Calculations on trigonal HfZr₂TiFe₆Al₂ (#156) with r2SCAN yield a shear modulus μ of 84 GPa and a Young's modulus of 208 GPa.

With r2SCAN, we obtain for monoclinic CuVO₃ (#12) a shear modulus μ of 32 GPa and a Young's modulus of 87 GPa.

With r2SCAN+rVV10, we obtain for monoclinic ordered Sn₀.₂Ge₀.₄Si₀.₄ (#12) a shear modulus μ of 49 GPa and a Young's modulus of 119 GPa.

Calculations on tetragonal BaMgI₄ (#88) with r2SCAN+rVV10 yield a shear modulus μ of 8 GPa and a Young's modulus of 21 GPa.

Calculations on triclinic MoSn₁₅Ge₁₆Si₃₁As (#1) with r2SCAN yield a shear modulus μ of 45 GPa and a Young's modulus of 113 GPa.

With r2SCAN, we obtain for WPt3 (C2/m) a shear modulus μ of 126 GPa and a Young's modulus of 332 GPa.

With r2SCAN, we obtain for cubic Y₃Ni₂ZnN (#227) a shear modulus μ of 48 GPa and a Young's modulus of 125 GPa.

Calculations on hexagonal CaTe (#194) with r2SCAN yield a shear modulus μ of 25 GPa and a Young's modulus of 63 GPa.